Calculated properties

According to r²SCAN, MgGa3 [I4/mmm] has an elastic modulus c11 of 80.4 GPa, an elastic modulus c12 of 44.0 GPa, an elastic modulus c13 of 46.4 GPa, an elastic modulus c33 of 87.0 GPa, an elastic modulus c44 of 13.6 GPa and an elastic modulus c66 of 20.1 GPa.
According to r²SCAN, orthorhombic Zr₂PtSi₂ [Immm] has an elastic modulus c11 of 301 GPa, an elastic modulus c12 of 139 GPa, an elastic modulus c13 of 109 GPa, an elastic modulus c22 of 305 GPa, an elastic modulus c23 of 88.1 GPa and an elastic modulus c33 of 301 GPa.
According to r²SCAN, monoclinic Cu₃Se₄ [C2/m] has an elastic modulus c11 of 114 GPa, an elastic modulus c12 of 70.8 GPa, an elastic modulus c13 of 59.5 GPa, an elastic modulus c22 of 136 GPa, an elastic modulus c23 of 47.9 GPa and an elastic modulus c33 of 103 GPa.
At the r²SCAN level, triclinic Mg₃In₂Sn₆ [P1̄] shows an elastic modulus c11 of 58.8 GPa, an elastic modulus c12 of 42.9 GPa, an elastic modulus c13 of 36.0 GPa, an elastic modulus c22 of 49.9 GPa, an elastic modulus c23 of 36.2 GPa and an elastic modulus c33 of 54.3 GPa.
At the r2SCAN+rVV10 level, monoclinic NbAsSe₅ [P2₁/m] shows an elastic modulus c44 of 17.0 GPa, an elastic modulus c55 of 14.4 GPa, an elastic modulus c66 of 18.7 GPa, an elastic modulus c15 of 2.2 GPa, an elastic modulus c25 of -1.4 GPa and an elastic modulus c35 of 4.7 GPa.
At the r²SCAN level, orthorhombic Sc₇Ge₂Te₂ [Imm2] shows an elastic modulus c44 of 38.9 GPa, an elastic modulus c55 of 57.0 GPa and an elastic modulus c66 of 58.4 GPa.
According to r²SCAN, CsAc(CO3)2 [C2/c] has an elastic modulus c46 of -0.5 GPa.
According to r²SCAN, monoclinic La₂Pd₆Cu [C2/m] has an elastic modulus c44 of 19.5 GPa, an elastic modulus c55 of 33.3 GPa, an elastic modulus c66 of 38.8 GPa, an elastic modulus c15 of -3.0 GPa, an elastic modulus c25 of -1.4 GPa and an elastic modulus c35 of 0.2 GPa.